Simulation summary

a-GaZnO (Ga:Zn = 2:1), Ga atom (bonded to 4 O at 1.83 to 1.89 Å) (the lower in coupling of 2 such), defect-free, melt-quenched sample 6 / r2SCAN (remark: such values missed their lab check; a learned potential made the glass) / ⁷¹Ga C_Q: 9.3 MHz / EFG tensor asymmetry: 0.75